According to PBEsol, cubic Ca3MgO4 in Pm-3m, no. 221 (remark: doubtful: the cell and its end members may not have kept one structure) has a mixing energy relative to CaO and MgO in the Fm-3m structure of 98.14 meV atom⁻¹.